[r²SCAN] Co3Ni (Pm-3m), (110) surface: γ_surf = 2.68 J/m2
[r²SCAN] CdGe4Si4S (R3m, No. 160), (0001)-oriented surface: γ_surf = 0.81 J/m2